| compound | space group | method | net moment [μB/atom] |
|---|---|---|---|
| Ca2SCl2 | R-3m | r2SCAN+rVV10 | 0.00 |